hydroxylated wz-ZnO(10-10) surface bearing 3.0 terminal and 3.0 bridging OH plus 3.0 H2O per nm², reaction O-H* + SiH2(NEt2)2 → O-SiH2(NEt2)* + HNEt2 (first ligand exchange), 1.34 nm² supercell by rev-vdW-DF2//r2SCAN+rVV10 (remark: not checked against measurements; the by-product is still bonded) → reaction energy (from the separated reactants to the adsorbed products, before desorption) -0.48 eV, desorption energy of the gaseous product 0.71 eV
reaction Hf(MeCp)2* → Hf(MeCp)* + (MeCp)* on Si-terminated HfSi(210) (axes b < c < a) by r2SCAN+rVV10//rev-vdW-DF2 (remark: this method puts whole depositions too far uphill) → reaction energy (each species adsorbed separately) -0.01 eV
H/Ge(111) at a coverage of one H on every top-layer Ge atom, etch step (*Ge)SiI3 → *GeI + SiI2(g) (SiI2 leaving), cell area 1.25 nm² by rev-vdW-DF2//r2SCAN+rVV10 (remark: not checked against measurements) → reaction energy (to the adsorbed products, before desorption) 0.84 eV
H2(ads) → 2 H(ads) on Mo(321) covered with 2.7 CH2CHCH2 nm⁻², supercell area of 1.11 nm² by r2SCAN+rVV10//rev-vdW-DF2 (remark: not checked against measurements) → reaction energy (each species adsorbed separately) -1.37 eV